The (Te_Si + S_Si) complex in diamond cubic silicon [Fd-3m] (charge +2, atom: Te with 3 Si at 2.57 Å and 1 S at 3.22 Å, part of the defect) was studied in PBEsol ΔSCF on r2SCAN geometries (remark: such values missed their lab check, which had only other elements; one k-point can split like atoms by about 0.3 eV), where its Te 3d core-level shift with respect to Te_Si in the +2 charge state equals -0.74 eV.